Calculated properties

CsNa2TaSe4 in I-42m, on the lattice of CsNa2VSe4 by DD-PBE0 → theoretical band gap 3.40 eV
CsBaP in P4/nmm by DFT-r2SCAN → formation energy -0.86 eV per atom
MgBeCd2Te4 in P3m1, on the lattice of MgBeZn2Te4 by WC → theoretical band gap 1.46 eV
Nb2V2Pt in P2/m by DFT-r2SCAN → density of states within about 0.4 eV of the Fermi level 1.087 states/eV per atom
YRu in Pm-3m, -2.25% uniaxial strain along [111], other dimensions held by M11-L → density of states within about 0.2 eV of the Fermi level 0.566 states/eV per atom, mean Fermi velocity 7.937 10⁵ m/s
Sn2HgZn2Se5 in R3m by DFT-r2SCAN → theoretical band gap 0.00 eV
Sc6AsN5 in P31m, +1% biaxial strain in the (0001) plane, other dimensions held by DD-r2SCANH → theoretical band gap 3.00 eV
ordered In0.25Ga0.75P in P3m1, -1% biaxial strain in the (10-10) plane by r2SCAN+rVV10 → volume 21.1 Å³ per atom
Fe3CoPt2 in P2/m by PBEsol+SOC → density of states within about 0.2 eV of the Fermi level 0.647 states/eV per atom, largest spin moment on one atom 2.762 μB, largest orbital moment on one atom, in size 0.061 μB
V8Re in I4/mmm by DFT-r2SCAN → bulk modulus 214 GPa
Ag2GeO3 in Cc by DFT-PBEsol → electron effective mass 0.52 electron masses
TaNb4CrC3 in Cm by DFT-PBEsol → volume 13.1 Å³ per atom
AuS in P2_1/c by r2SCAN+D3(BJ) → bulk modulus 57 GPa
GaBiTe in Pnma by DFT-PBEsol → electron effective mass 0.15 electron masses
ordered Fe2In0.5Ga0.5N in P-6m2 by PBEsol+SOC → density of states within about 0.2 eV of the Fermi level 0.603 states/eV per atom, largest spin moment on one atom 0.840 μB, largest orbital moment on one atom, in size 0.002 μB
Fe5Sn4Si in P4/mmm by DFT-HSE06 (remark: doubtful: it includes the strain energy of another functional's geometry) → formation energy 0.60 eV per atom